interstitially incorporated Al in amorphous Ti42C17N41, initially placed in the largest voids and relaxed, averaged over sites by DFT-r2SCAN (remark: not checked against measurements; a learned potential made the glass) => solution energy (against bulk Al) -0.84 eV
O adatom on freestanding 1L-WS2 (2H, biaxial strain ε = +2%) by DFT-HSE06 (remark: not checked against measurements) => binding energy of the free neutral atom to the sheet (positive if bound) 2.95 eV
silicon, interstitial B atom, charge 0, spin 1/2, about Cs symmetry, nucleus: Si with 1 B at 1.98 Å and 3 Si at 2.36 to 2.52 Å, part of the defect, 1.98 Å from the atom with the most spin by r²SCAN on HSE06 geometries (remark: this charge is never the stable one) => net spin on the atom (in its Voronoi cell) 0.040 electrons
β-silicon nitride, silicon–nitrogen divacancy, N site surrounded by 3 Si atoms averaging 1.73 Å away, m_tot(q = +1) = 2 μB, m_tot(q = 0) = 1 μB by HISS (remark: such values missed their lab check) => vertical emission energy if radiative (electron capture at charge +1) 4.06 eV, vertical photoionization energy (electron release from charge 0) 6.08 eV, vertical emission energy if radiative (hole capture at charge 0) 0.55 eV, vertical photoionization energy (hole release from charge +1) 2.57 eV
pair of bare Mo(110) and, as its reference, amorphous Ta2O5 with 4.7 OH/nm², initial uptake of MoO2Cl2 after the inhibitor 3-hexyne (100 Pa; a layer with a one-molecule gap in each cell wherever it stays), precursor partial pressure 10 Pa by transition-state theory on r²SCAN+rVV10 (no better than guessing on published processes) (remark: this method missed its lab check on sticking probabilities; first steps on ideal surfaces, not a film's selectivity; one patch of a glass that a learned potential made; the slab has a lower form; this approach missed its lab check on selectivity; uptake on Mo(110) may be too high; uptake on Ta2O5 may be too high) => log10 of the uptake rate on Mo(110) over that on Ta2O5 (250 °C) 0.0, log10 of the uptake rate on Mo(110) over that on Ta2O5 (400 °C) 0.0, log10 of the uptake rate on Mo(110) over that on Ta2O5 (550 °C) 0.0
wurtzite AlN with a Sc cation site fraction of 41.7% and every dopant column along c fully occupied, Al28Sc20N48 cell relaxed to zero stress, P reversal in 48 f.u., lowest-energy path obtained with no constraints imposed by HSE06 on r²SCAN+rVV10 geometries (remark: not checked against measurements) => switching barrier 53.9 meV per formula unit
wurtzite InN (P63mc), As on In's site, charge +2, no free-carrier scattering, 1e20 defects/cm³ by HSE06 (partly with r²SCAN force constants) + T-matrix and Boltzmann transport (remark: the same calculation in r2SCAN missed its lab check on dopants that give free carriers; the defect's scattering is probably a little low) => mean phonon-defect scattering rate (0.5 THz) 0.0087 ns⁻¹, mean phonon-defect scattering rate (1 THz) 0.15 ns⁻¹, mean phonon-defect scattering rate (1.5 THz) 0.87 ns⁻¹, mean phonon-defect scattering rate (2 THz) 3.5 ns⁻¹, mean phonon-defect scattering rate (3 THz) 41 ns⁻¹, mean phonon-defect scattering rate (4 THz) 66 ns⁻¹
adsorbed CH3C(C)C(CH)(CH3)O on Ru(0001) by rev-vdW-DF2 => shortest bond from adsorbate C to surface Ru 2.00 Å, shortest bond from adsorbate O to surface Ru 2.04 Å, longest C-C bond length within the adsorbate 1.56 Å, C-O bond length within the adsorbate 1.49 Å